Simulation summary

AgAuMgY (1 1 0) surface in #216, 7.3-Å-thick slab / PBEsol / mean distance to the nearest neighbour: 2.872 Å / distance between the film's outermost nuclei: 4.963 Å / shortest distance between two atoms: 2.806 Å
LaRhAgGa2 in P4/nmm, (100) surface, 6.5 Å film / r2SCAN / mean distance to the nearest neighbour: 2.599 Å / distance between the film's outermost nuclei: 4.928 Å / shortest distance between two atoms: 2.386 Å
Hf2PtSi2 in P4/mbm, (100) surface, 12.6 Å film / r2SCAN / mean distance to the nearest neighbour: 2.531 Å / distance between the film's outermost nuclei: 11.56 Å / shortest distance between two atoms: 2.345 Å
Ti2WRh, (110) film, about 9 Å thick, with Hf for the outermost Ti / PBEsol / mean distance to the nearest neighbour: 2.638 Å / height between the outermost atoms: 6.939 Å / distance from a replaced site to the nearest atom of the rest of the film: 2.688 Å
NbSe4 (1 0 0) surface in #124, 5.9-Å-thick slab / PBEsol / mean distance to the nearest neighbour: 2.422 Å / distance between the film's outermost nuclei: 4.107 Å / shortest distance between two atoms: 2.368 Å
AuPd8 (1 0 0) surface in #139, 16.5-Å-thick slab / r2SCAN / mean distance to the nearest neighbour: 2.731 Å / distance between the film's outermost nuclei: 15.12 Å / shortest distance between two atoms: 2.682 Å
Mn8N (1 1 1) surface in #225, 4.1-Å-thick slab / PBEsol (remark: doubtful) / mean distance to the nearest neighbour: 1.944 Å / distance between the film's outermost nuclei: 1.912 Å / shortest distance between two atoms: 1.836 Å
Al2C2Ta3Zr (11-20) surface in #156, 7.8-Å-thick slab / r2SCAN / mean distance to the nearest neighbour: 2.282 Å / distance between the film's outermost nuclei: 6.671 Å / shortest distance between two atoms: 2.035 Å
Fe3Ni (1 0 0) surface in #71, 8.6-Å-thick slab / PBEsol / mean distance to the nearest neighbour: 2.369 Å / distance between the film's outermost nuclei: 7.157 Å / shortest distance between two atoms: 2.316 Å
C4MoSi2W (11-20) surface in #156, 4.6-Å-thick slab / r2SCAN / mean distance to the nearest neighbour: 1.871 Å / distance between the film's outermost nuclei: 3.312 Å / shortest distance between two atoms: 1.774 Å
Se4Ti5 (1 0 1) surface in #87, 6.5-Å-thick slab / r2SCAN / mean distance to the nearest neighbour: 2.480 Å / distance between the film's outermost nuclei: 5.089 Å / shortest distance between two atoms: 2.422 Å
Au4BaLa (1 0 0) surface in #119, 6.3-Å-thick slab / r2SCAN / mean distance to the nearest neighbour: 2.889 Å / distance between the film's outermost nuclei: 4.954 Å / shortest distance between two atoms: 2.730 Å
C4MoTi2W (0 1 0) surface in #12, 4.6-Å-thick slab / r2SCAN / mean distance to the nearest neighbour: 2.091 Å / distance between the film's outermost nuclei: 3.164 Å / shortest distance between two atoms: 2.034 Å
pyroxene CoGe2O6Sr (0 0 1) surface, 10.5-Å-thick slab / HSE06 / mean distance to the nearest neighbour: 1.838 Å / distance between the film's outermost nuclei: 9.352 Å / shortest distance between two atoms: 1.716 Å
Pd2Pt3 (1 1 0) surface in #139, 3.9-Å-thick slab / r2SCAN / mean distance to the nearest neighbour: 2.683 Å / distance between the film's outermost nuclei: 2.018 Å / shortest distance between two atoms: 2.616 Å
GaRh6Sc5 (0 0 1) surface in #71, 6.7-Å-thick slab / r2SCAN / mean distance to the nearest neighbour: 2.652 Å / distance between the film's outermost nuclei: 4.720 Å / shortest distance between two atoms: 2.592 Å
CaO6SrTi2 (1 0 0) surface in #121, 8.1-Å-thick slab / r2SCAN / mean distance to the nearest neighbour: 1.990 Å / distance between the film's outermost nuclei: 7.385 Å / shortest distance between two atoms: 1.764 Å
CoCrRh2 (1 0 0) surface in #139, 7.4-Å-thick slab / r2SCAN / mean distance to the nearest neighbour: 2.577 Å / distance between the film's outermost nuclei: 5.702 Å / shortest distance between two atoms: 2.555 Å
Na3S4Ta (1 0 0) surface in #121, 6.2-Å-thick slab / HSE06 / mean distance to the nearest neighbour: 2.443 Å / distance between the film's outermost nuclei: 4.194 Å / shortest distance between two atoms: 2.260 Å
GaLa2NiSi2 (0 1 0) surface in #44, 4.2-Å-thick slab / PBEsol / mean distance to the nearest neighbour: 2.476 Å / distance between the film's outermost nuclei: 3.112 Å / shortest distance between two atoms: 2.225 Å
Mg5YAg6 in P2/m, (001) surface, 7.1 Å film / r2SCAN / mean distance to the nearest neighbour: 2.876 Å / distance between the film's outermost nuclei: 4.797 Å / shortest distance between two atoms: 2.802 Å
CN2NbTi2 (1 1 0) surface in #107, 4.3-Å-thick slab / r2SCAN / mean distance to the nearest neighbour: 2.067 Å / distance between the film's outermost nuclei: 2.324 Å / shortest distance between two atoms: 1.990 Å
Co3Si (1 0 0) surface in #139, 7.1-Å-thick slab / PBEsol / mean distance to the nearest neighbour: 2.384 Å / distance between the film's outermost nuclei: 5.319 Å / shortest distance between two atoms: 2.379 Å
Ta2TiW8, thin film exposing the (001) face, around 14 Å in thickness, indices relative to the ordered structure's axes, outermost W exchanged for Mo / PBEsol / mean distance to the nearest neighbour: 2.673 Å / height between the outermost atoms: 12.60 Å / distance from a replaced site to the nearest atom of the rest of the film: 2.527 Å